Computed values

According to GGA-PBEsol, hcp Cd (P63/mmc) (+2.25% [11-20] uniaxial strain) has a wavenumber of the lowest-lying optical phonon at the Brillouin zone centre (negative if imaginary) of 39.24 1/cm.
According to GGA-PBE, cubic BaSnO3 (Pm-3m) has a wavenumber of the lowest-lying optical phonon at the Brillouin zone centre (negative if imaginary) of 119.3 1/cm and a birefringence Δn (ne − no) of 0.000.